r2SCAN+rVV10 predicts that the band of the antisymmetric Hf-Cl stretch of Cl bonded to Hf (the lower in wavenumber of 2 such; one mode per cell) at the reacting site after the step Hf-O-H* + HfCl4 → Hf-O-HfCl3* + HCl (earlier: HfCl4 binds at O-H and loses Cl as HCl, then H2O replaces the grafted group's Cl with OH, releasing HCl (three times)) on α-cristobalite SiO2(101) with a single-silanol density of 4.9 nm⁻² (1.6 nm² surface cell) (remark: such values missed their lab check in r2SCAN+rVV10; the product may have lower forms; less sure, as it couples to atoms that were held) has a ν̃_harm of 312 cm⁻¹.

r2SCAN+rVV10 gives H-terminated Si(110) (one H per top Si atom) with 2.4 HF per nm² adsorbed (1.25 nm² supercell) (remark: a rebuilt layer, which a real surface needn't reach; from a provisional projection) a F-Si ICOHP (avg.), added F attached to 1 Si of -8.69 eV and a mean ICOBI per F–Si bond, added F with 1 Si neighbours of 0.68.

PBE0-D3(BJ) predicts that gaseous [GaCl]2 has a d(Ga-Cl), centre to ligand of 2.507 Å, a central Ga atomic charge from intrinsic atomic orbitals of 0.34 e, a QTAIM atomic charge q(Ga) at the central atom of 0.70 e and a spacing between the two central atoms of 3.657 Å.

LC-ωPBE-D3(BJ)/SMD//B3LYP-D4 predicts that H3PO4-mediated Si–N bond scission in aqueous solution at a SiF-NH vertex of the Si4(NH)6 cage (silicon nitride cluster model, H on the other vertices) (explicit solvation by 3 further H2O, 1 mol dm⁻³ etchant, by an associative mechanism) (remark: this method missed its lab check; the change with temperature is unreliable; ωB97M-V's Si-N barriers are far below those from measured etch rates) has a log10 k (Eyring, per bond, k in s⁻¹, 80 °C, 1 M etchant) of 8.7 and a log10 k (Eyring, per bond, k in s⁻¹, 160 °C, 1 M etchant) of 7.7.

binary-encounter-Bethe (BEB) theory on Hartree-Fock orbitals with an ωB97M-V threshold predicts that gaseous MgMe(NH2) (name: amido(methyl)magnesium) (remark: not checked against measurements) has a total ionization cross section at an incident electron energy of 70 eV of 8.93 Å², a total ionization cross section at an incident electron energy of 100 eV of 8.47 Å², a total ionization cross section at an incident electron energy of 200 eV of 6.49 Å², a total ionization cross section at an incident electron energy of 500 eV of 3.70 Å² and a total ionization cross section at an incident electron energy of 1000 eV of 2.22 Å².

PBE0-D3(BJ) gives the gas-phase reaction Ag(acnac) → Ag + acnac (acnac: 4-methylamino-3-penten-2-onato) a reactant Ag-N distance to the leaving group of 2.136 Å, a reactant Ag-O distance to the leaving group of 2.163 Å, a total WMBO to the leaving ligand of 0.60, a Q_Bader(L), L = leaving ligand, reactant geometry of -0.62 e and a non-ZPE-corrected dissociation energy to fragments in their unrelaxed geometries of 267 kJ mol⁻¹.

ωB97X-D3(BJ) gives the reactant complex of the gas-phase reaction Ru(C2H5)Cp(CO)2 + Si(OH)(OSiH3)3 → RuCp(OH)(CO)2 + Si(OSiH3)3(CH2CH3) (singlet; second reactant: a molecular model of a lone silanol; surface modeled: silica) a r(Ru–C) of the scissile bond of 2.13 Å, a Mayer bond order of the Ru–C bond broken in the reaction of 0.90, a r(Si–O) of the scissile bond of 1.63 Å, a Mayer bond order of the Si–O bond broken in the reaction of 1.31, a r_Ru–O (bond formed during the reaction) of 4.31 Å and a Mayer bond order (MBO) of the Ru–O bond created during the reaction of 0.00.

HSE06 ΔSCF on r2SCAN+rVV10 geometries predicts that a surface Hf atom (bonded to 6 O, and to C of the adsorbate; 1.4 Å below the adsorbate-free surface's top heavy atom) beside intact adsorbed Ru(EtCp)2 on bare monoclinic HfO2(-111) (coverage 0.76 per nm²) (remark: its lab check passed, but had no case like this; less sure for a transition metal in a compound) has a Hf 4f7/2 chemical shift referenced to the substrate's own Hf 4f7/2 line of 0.11 eV.

r2SCAN-D4/SMD//B3LYP-D4 predicts that Si–N bond rupture upon H3PO4 attack on the silicon nitride model compound Si(NH2)2F-NHSiH3 in aqueous media (no further explicit waters, etchant at 1 mol/L, associative path) (remark: this method missed its lab check; probably overstates the barrier, as another protonated group would leave first; ωB97M-V's Si-N barriers are far below those from measured etch rates) has an effective activation Gibbs energy at 25 °C (maximum rise above the lowest preceding minimum, reactants and off-path minima included) of 53.4 kJ mol⁻¹ and a log10 k (Eyring, per bond, k in s⁻¹, 25 °C, 1 M etchant) of 3.4.

r2SCAN + Landauer transport predicts that the Al (fcc)/MoSi2 (C11b) interface in the (111)/(110) orientation (stack order bottom → top, 7:3 coincidence-lattice match, strained by at most 2.5%, twist angle 19° between consecutive crystals' close-packed rows) (remark: this method missed its lab check on sharp joins of pure metals; an idealized interface; sensitive to the cell, as the crystal has few channels) has a resistance–area product (RA) of 9.02 fΩ m², a mean electron reflection probability for incidence from the lower Al of 94.5 %, a ⟨R⟩ from the top MoSi2 side of 36.3 % and an area-normalized Landauer conductance of 0.07248 ×10¹⁵ S/m².

r2SCAN on PBEsol geometries predicts that amorphous Ru35Si65 (a-Ru35Si65) (quenched from the melt) (remark: a learned potential made the glass) has a D(EF) of 0.23 states/(eV atom).

r2SCAN predicts that an O atom (bonded to 2 Ga and 1 Zn; 2.90 Å from the defect) at an O vacancy holding one H (charge -1; as H on metal; the missing O was bonded to 3 Ga; nearest metals Ga at 1.8 Å, Ga at 2.4 Å, Ga at 2.5 Å, Ga at 2.6 Å and Zn at 3.0 Å) in amorphous Ga-Zn oxide (Ga:Zn = 2:1) (remark: such values missed their lab check; a learned potential made the glass; metals trap two of the electrons, and in HSE06 such forms are almost never as stable as charge +1) has a ¹⁷O QCC (C_Q) of -5.09 MHz and an EFG tensor asymmetry of 0.35.

r2SCAN+rVV10 predicts that initially bare Si0.5Ge0.5(100), with buckled dimers (p(2×2)), after adsorbing 8.2 Br per nm² (1.23 nm² supercell) (remark: a rebuilt layer, which a real surface needn't reach; one random arrangement of the alloy) has a mean net atomic charge (Bader) of added Br with 1 Si neighbors of -0.67 e and a d(Br-Si), mean for added Br bonded to 1 Si of 2.211 Å.

transition-state theory on rev-vdW-DF2//r2SCAN+rVV10 gives the reaction O-H* + Ru(cymene)(chd) → O-Ru(cymene)(chd·H)* (Ru(cymene)(chd) = (1,3-cyclohexadiene)(p-cymene)ruthenium) on amorphous Al2O3 with 7.2×10¹⁴ OH/cm² (1.11 nm² periodic slab, gas held at 10 Pa) (remark: this method missed its lab check on sticking probabilities; a lower path may exist; crowded by its periodic images; includes a surface proton's move; one patch of a glass that a learned potential made; the saddle may be that of another motion; the slab has a lower form) an Arrhenius activation energy of the surface reaction starting from the adsorbed state at 250 °C of 1.01 eV, a log10 of the first-order rate constant for reaction of the adsorbed species, in s⁻¹, at 250 °C of 1.8 and a log10 of the site-normalized forward reaction rate in s⁻¹ at 250 °C, treating the reaction as irreversible of -3.3.

DD-r2SCAN gives oxygen-site fluorine next to oxygen-site nitrogen in monoclinic gallia (global-minimum configuration found for each charge state) (remark: the pair may not be bound; not checked against measurements) an E(+2/+1) - E_VBM of 1.58 eV, a pressure coefficient of the (+2/+1) transition level relative to the valence band maximum of -11 meV/GPa and a d[EC − ε(+2/+1)]/dP of 56 meV/GPa.

ωB97M-V/C-PCM//B3LYP-D4 gives OH⁻-induced Si–Si cleavage of SiH(SiH3)2-SiH3 in water (cluster model for Si) (explicit solvation by 3 further H2O, 1 mol dm⁻³ etchant, by an associative mechanism) (remark: this method missed its lab check) a Gibbs free energy of the product complex relative to the separated reactants at 25 °C of -59.5 kJ mol⁻¹.

HSE06 gives oxygen-site sulfur in B1 magnesia (spin state with total moment 1 μB for defect charge +1 and 0 μB for defect charge 0) (remark: the carrier changes its orbital on the way; such barriers missed their lab check, and real ones can be far lower) an Eb (Marcus), hole capture, q = 0 of 0.03 eV.

transition-state theory on r2SCAN+rVV10 gives the reaction P-O + H2O → P-OH + H-O of one molecule with one P-O bond in phosphosilicate glass (P/Si molar ratio 0.125, simulated as Si32P4O74) (single representative site, bond length 1.54 Å, bond angle 157° at the leaving O, nearest neighbors 4 O for the attacked P and 1 P and 1 Si for the leaving O) (remark: not checked against measurements; the glass is a bond-switching model; other bonds change too; the highest of 2 saddles; the H passes by way of another atom; includes the molecule's move from another atom, where it may react more easily; a higher saddle may lie on the way; no tunnelling or back reaction) a log10 prefactor (s⁻¹, incl. ZPE term, 25 °C) of 15.2, a log10 of the reaction rate constant k in s⁻¹ at 400 °C, starting from the molecular precursor state beside the bond of 6.3, a log10 prefactor (s⁻¹, incl. ZPE term, 400 °C) of 14.3, a log10 of the reaction rate constant k in s⁻¹ at 900 °C, starting from the molecular precursor state beside the bond of 9.5 and a log10 prefactor (s⁻¹, incl. ZPE term, 900 °C) of 14.1.

r2SCAN+rVV10 predicts that t-phase HfO2 (P42/nmc) with 6.25% B (cation-site basis) and 1.56% compensating O vacancies (O-site basis) (stress-free, Hf30B2O63 SQS supercell, one configuration) (remark: this method missed its lab check; the tetragonal cell is distorted, and is tetragonal only on average) has a ΔE relative to the polar Pca2_1 phase of 16.1 meV per formula unit.

optB88-vdW//rev-vdW-DF2 predicts that the reaction Ti(N(CH3)2)2Cl2(g) + Al(CH3)3(g) + 3/2 H2(g) → TiAl(s) + 2 CH3NCH2(g) + 3 CH4(g) + 2 HCl(g) (remark: this method missed its lab check, putting depositions too far uphill) has an E_elec(products) − E_elec(reactants) of 3.70 eV, a ΔG at 200 °C with each gas at 1 bar of 1.63 eV, a ΔG at 300 °C with each gas at 1 bar of 1.22 eV and a ΔG at 400 °C with each gas at 1 bar of 0.82 eV.

LAK on r2SCAN geometries gives an O atom (bonded to 1 Ga and 2 Zn; 2.82 Å from the defect) at an O vacancy (charge +2; the missing O was bonded to 2 Ga and 1 Zn; nearest metals Zn at 1.9 Å, Ga at 2.2 Å, Zn at 2.5 Å, Zn at 2.6 Å and Ga at 2.9 Å) in amorphous In-Ga-Zn oxide (In:Ga:Zn = 1:1:2) (remark: such values missed their lab check; a learned potential made the glass; includes a lasting rearrangement of the glass; the sign means little, as η is near 1) a ¹⁷O QCC (C_Q) of -5.31 MHz.

HSE06 on r2SCAN geometries gives O-substituted GaAs (F-43m, 3.7% O occupancy on the As site, 8.1×10²⁰ cm⁻³) (neutral dopants on a regular lattice, r2SCAN cell of the dopant-free crystal, SOC off) (remark: not checked against measurements; its carriers are neither clearly free nor bound; the conduction band edge is ill-defined) an energy shift on doping of the lowest component of the split conduction band minimum of -1.478 eV, a CB-edge spectral weight in the lowest split level of 28 %, an energy shift on doping of the second-lowest component of the split conduction band minimum of 0.244 eV and a fraction of conduction-band-edge spectral weight in the second lowest of the split levels of 65 %.

PBE0-D3(BJ)/SMD//B3LYP-D4 gives the aqueous cleavage of the Si-C bond of Si(OH)3-C≡CH (a cluster model of a low-k film, as made or after a plasma) by OH⁻ (3 further explicit waters, etchant at 1 mol/L, associative path) (remark: this method missed its lab check; the change with temperature is unreliable) a log10 k (Eyring, per bond, k in s⁻¹, 80 °C, 1 M etchant) of 3.1.

RPBE on r2SCAN geometries predicts that slip by 1/2[1-11] on (110) in W (space group Im-3m) (under 2% compressive biaxial strain in the plane) (remark: not checked against measurements) has an unstable stacking-fault energy, relaxed only along the normal of 1647 mJ/m².